Co(CH3N(CH2)CH2CH2N(CH3)CH3)* → Co* + CH3N(CH2)CH2CH2N(CH3)CH3* on CoAl(110) (mixed Al/Co termination) by RPBE//rev-vdW-DF2 (remark: the program warned about an electronic state; DFT didn't follow the whole path; the saddle is mainly another motion than the bond's breaking) => reaction barrier measured from the adsorbed reactant 1.30 eV
(0001) surface of β-Si3N4 with NH2 and NH coverages of 6.0 and 6.0 nm⁻², Hf atom (in C2H10HfN3; bonded to 3 N, and to 3 N of the surface) of the adsorbed product of the step N-Hf(NH2)(NMe2)2* + NH3 → N-Hf(NH2)2(NMe2)* + HNMe2 (earlier: Hf(NMe2)4 binds at N-H and loses NMe2 as HNMe2, then NH3 replaces the grafted group's NMe2 with NH2, releasing HNMe2), adsorbate coverage of 0.67 per nm² by r²SCAN ΔSCF on r²SCAN+rVV10 geometries (remark: its lab check passed, but had no case like this; its calibration, in a metal, may not carry over; the product may have lower forms; less sure for a transition metal in a compound) => Hf 4f7/2 core-level binding energy (CLBE, from the surface's pre-adsorption vacuum level, aligned to one measured peak) 19.21 eV
gaseous MoMe3⁻, quintet, anion of: trimethylmolybdenum by B2GP-PLYP-D3(BJ)//ωB97X-D3(BJ) (remark: the singlet is spin-contaminated, so the true gap may differ much; a ground state's spin is unsure) => ΔE(quintet → singlet) excluding zero-point energy 0.45 eV
a-SiO2 slab with 4.1 surface OH per nm², reaction O-H* + HfCp2Me2 → O-Hf(C5H5)2Me* + CH4 (HfCp2Me2 = bis(cyclopentadienyl)dimethylhafnium) at a full inhibitor layer of bis(dimethylamino)dimethylsilane (bound by SiMe2(NMe2)2 + H* → SiC4H12N* + C2H7N; 2.1 per nm²), less one molecule per cell,, slab cell with a surface area of 1.45 nm² by optB88-vdW//r²SCAN+rVV10 (remark: not checked against measurements; one patch of a glass that a learned potential made; the reference layer relaxed to a lower form; the slab has a lower form) => saddle-point energy relative to the isolated reactants -0.27 eV, energy barrier with respect to the adsorbed state 0.83 eV, transition-state energy difference between the inhibited and uninhibited surfaces (inhibited − uninhibited, each at its best site) 0.78 eV, reaction energy from the separated reactants to the adsorbed products -2.50 eV, reaction energy between isolated reactants and isolated products -2.31 eV
Si(100)-(2×1) with one OH and one H coadsorbed on each dimer in a non-alternating arrangement along the row, C atom (bonded to 3 H and Al; one of 3 alike) of intact adsorbed AlMe3, adsorbate coverage of 0.85 per nm² by HSE06 ΔSCF on r²SCAN+rVV10 geometries (remark: its lab check passed, but had no case like this; at best metastable, as a reacted form is lower) => C 1s core-level binding energy (CLBE, from the surface's pre-adsorption vacuum level, aligned to one measured peak) 287.20 eV
HfO2 in Pca21, Mg on Hf's site next to interstitial H, in its lowest form at each charge by r²SCAN (remark: not checked against measurements) => relaxation volume for q = -1, EF at the VBM 1.9 Å3, charge-state -1 relaxation volume, Fermi level pinned to the conduction band edge 0.2 Å3, strain derivative of the defect formation energy, dE_f/dε, for biaxial tension in the (001) plane, q = -1, EF at the VBM -7 meV/%, strain derivative of the defect formation energy under uniaxial tension along [100], charge state -1, Fermi level at the VBM 13 meV/%
polar orthorhombic Hf0.5Zr0.5O2 (S.G. 29, Pca21), 1.56% O site vacancies, uncompensated, film orientation (111), biaxial strain +2%, alloy model: one Hf16Zr16O63 SQS, domain state: single, tensor axes: 1 = long axis, 3 = P direction from the fluorite reference by r²SCAN+rVV10 => e33^clamped-ion 0.64 C/m², internal-strain contribution to the piezoelectric constant e33 -2.25 C/m², clamped-ion elastic stiffness C33 414 GPa
(NH2 + H)/AlN(10-10) at full coverage (one NH2 atop each surface Al, one H atop each surface N), band of the Al-N stretch of NH bonded to Al and Hf (mixed with the motion of the slab's own bonds; one mode per cell) at the reacting site after the step N-H* + Hf(NMe2)4 → N-Hf(NMe2)3* + HNMe2, A_cell = 0.9 nm² by rev-vdW-DF2 (remark: the product may have lower forms) => average bond length for the stretching mode 1.824 Å
surface step CH2C(O)O* + O* → CHC(O)O* + OH* on the (321) face of molybdenum by harmonic transition-state theory on r²SCAN+rVV10//rev-vdW-DF2 (remark: the same calculation in rev-vdW-DF2 missed its lab check on barriers) => base-10 logarithm of the per-site forward rate constant in s⁻¹ at 200 °C and unit coverages 0.1, base-10 logarithm of the per-site forward rate constant in s⁻¹ at 300 °C and unit coverages 2.4, base-10 logarithm of the per-site forward rate constant in s⁻¹ at 400 °C and unit coverages 3.9, log₁₀(k_−1/s⁻¹), reverse step, per site with θ = 1 for each reacting adsorbate, T = 300 °C 5.1
gaseous B(O)Me, name: methyloxoboron by CCSD(T)//ωB97X-D3(BJ) (remark: not checked against measurements) => first vertical ionization energy 12.73 eV, adiabatic IP 12.21 eV
the reaction HCl* → Cl* + H* on Ir(111) precovered with 6.8 Cl per nm², 1.03 nm² cell by harmonic transition-state theory on RPBE//rev-vdW-DF2 (remark: any barrier to entering the layer is left out) => base-10 logarithm of the reaction probability per incident gas molecule at 300 °C, if not blocked by the layer -6.0
unsupported 8-cation-layer (110) slab cleaved from ferroelectric o-ZrO2 (Pca21), clean (2×1) slab, [001] polar axis by one-shot HSE06 on r²SCAN+rVV10 orbitals and geometries (remark: not checked against measurements) => surface energy per unit area (mean of both faces) 1.53 J m-2, energy with respect to the bulk monoclinic (P21/c) phase 506.4 meV per cation, parent bulk phase energy with the monoclinic (P21/c) bulk set to zero 62.4 meV per cation